Simulation summary

antimony selenoiodide (space group Pnma); GW (G₀W₀@PBEsol); calculated band gap Eg 1.92 eV [measured: band gap 1.7 eV (single crystal, indirect)]